Computed values

crystal; space group; case; theory; remark; minimum principal component of the elastic dipole tensor, charge state +1, Fermi level at the valence band maximum (positive for expansion) [eV]; intermediate principal component of the defect elastic dipole in charge state +1, Fermi energy at the valence-band maximum, positive for a defect that expands the host [eV]; largest principal value of the elastic dipole tensor in charge state +1 with the Fermi level at the VBM (positive for lattice expansion) [eV]
4H-SiC; P63mc; interstitial H next to interstitial O, in its lowest form at each charge; DD-r2SCAN; not checked against measurements; 5.5; 12.0; 32.2